Computed values

## CuAg₃In₄Te₈ (space group R3m, rhombohedral)
HSE06 results
remark: doubtful: it includes the strain energy of another functional's geometry
energy of mixing from CuInTe2 and AgInTe2 in the R3m structure: 0.597 meV/atom

## CuAgIn₂Te₄ (space group Pm, monoclinic)
PET-MAD-S 1.6 (machine-learned potential) results
energy of mixing from CuInTe2 and AgInTe2 in the R3m structure: -1.212 meV/atom